Simulation summary

| crystal | space group | system | method | remark | result |
|---|---|---|---|---|---|
| GeSi2C2Sn | P3m1 | - | DFT (LDA) | - | elastic stiffness constant C33 294.1 GPa; elastic stiffness constant C44 49.12 GPa |
| In5NP2As2 | Cm | neutral In_As center (site 2 of 2), 30-atom cell | RPBE | doubtful | total magnetization of the cell 0.415 μ_B; largest on-site spin moment 0.057 μ_B |
| InAl3N4 | Cm | - | DFT-PBEsol | - | volume 12 Å^3/atom |
| TaNbCN | P3m1 | P_C center, 25% P | DFT (LDA) | - | D(E) averaged from about 0.4 eV below to about 0.4 eV above E_F 0.390 states/eV per atom |